Calculated properties

Sr$_3$Ga (P4/mmm) by DFT-r2SCAN (remark: doubtful) → ⟨v$_F$⟩ 3.703 10⁵ m/s
TaRh (P4/nmm) by DFT-HSE06 (remark: doubtful) → ⟨v$_F$⟩ 4.950 10⁵ m/s
Sr$_2$PtAg (R3m) by optB86b-vdW (remark: doubtful) → ⟨v$_F$⟩ 4.516 10⁵ m/s
CV$_2$ (P$\bar{3}$m1), +1% biaxial strain in the (11-20) plane by v2-sregTM → ⟨v$_F$⟩ 2.223 10⁵ m/s